First-principles data

Formula; Case; Theory; Remark; A_iso(¹³C) [MHz]; Dipolar ¹³C hyperfine coupling constant T (A∥ = a_iso + 2T) [MHz]
4H-silicon carbide; point defect F_C, 4H polytype, charge 0, spin 1/2, on the quasi-cubic site of C, about Cs symmetry, nucleus: C with 4 Si at 1.87 to 1.89 Å, 4.4 Å from the atom with the most spin, mean of 2 alike; r2SCAN on HSE06 geometries; in a test radical the isotropic part was over 25% off the all-electron value; 32.3; 1.81